First-principles data

YAgGa3 [I-4m2] | r2SCAN | absorption cross section per unit volume of a small sphere in water from 400 to 700 nm 12 μm²/μm³ | absorption cross section per unit volume of a small sphere in water from 700 to 1350 nm 4.5 μm²/μm³
Y3Ge2Se [Immm] | r2SCAN | absorption cross section per unit volume of a small sphere in water from 400 to 700 nm 19 μm²/μm³ | absorption cross section per unit volume of a small sphere in water from 700 to 1350 nm 12 μm²/μm³
VIr [Cmcm] | r2SCAN | absorption cross section per unit volume of a small sphere in water from 400 to 700 nm 6.2 μm²/μm³ | absorption cross section per unit volume of a small sphere in water from 700 to 1350 nm 2.0 μm²/μm³
BaLaSe2 [R-3m] | r2SCAN+rVV10 | absorption cross section per unit volume of a small sphere in water from 400 to 700 nm 8.3 μm²/μm³ | absorption cross section per unit volume of a small sphere in water from 700 to 1350 nm 30 μm²/μm³